Simulation summary

* amorphous In-Ga-Zn-O (In:Ga:Zn = 3:2:1), hydroxyl's O at interstitial H (charge +1): HSE06 ΔSCF on r2SCAN geometries (remark: a learned potential made the glass; some sites include a lasting rearrangement of the glass) 1σ scatter in ΔE$_B$(O 1s) over 32 sites 0.38 eV
* amorphous In-Ga-Zn-O (In:Ga:Zn = 10:1:1), O atom (of those within 4 Å) whose 1s level changes most at interstitial H (charge -1): LAK ΔSCF on r2SCAN geometries (remark: not checked against measurements; a learned potential made the glass; some sites aren't minima in HSE06; some sites include a lasting rearrangement of the glass; most sites probably have a lower form) 1σ scatter in ΔE$_B$(O 1s) over 28 sites 0.43 eV
* In-Ga-O in the amorphous phase (In:Ga at. ratio 1:1), O atom (of those within 4 Å) whose 1s level changes most at an O vacancy (charge +2): LAK ΔSCF on r2SCAN geometries (remark: not checked against measurements; a learned potential made the glass; some sites aren't minima in HSE06; some sites include a lasting rearrangement of the glass) 1σ scatter in ΔE$_B$(O 1s) over 38 sites 0.50 eV
* amorphous In-Ga-Zn oxide (In:Ga:Zn = 1:4:1), O atom (of those within 4 Å) whose 1s level changes most at an O vacancy holding one H (charge +1): r2SCAN ΔSCF (remark: not checked against measurements; a learned potential made the glass; some sites include a lasting rearrangement of the glass) 1σ scatter in ΔE$_B$(O 1s) over 24 sites 0.47 eV
* amorphous In-Ga oxide (In:Ga = 1:5), hydroxyl's O at interstitial H (charge -1; with two electrons trapped on metals): HSE06 ΔSCF on r2SCAN geometries (remark: a learned potential made the glass; some sites may ionize in a larger cell; some sites aren't minima in HSE06; most sites include a lasting rearrangement of the glass; most sites are probably less stable than at charge +1) 1σ scatter in ΔE$_B$(O 1s) over 33 sites 0.50 eV